Calculated properties

- Sc3InSe6 in R3: PBEsol directional harmonic mean hole mass ⟨1/mh*⟩⁻¹ 0.319 m0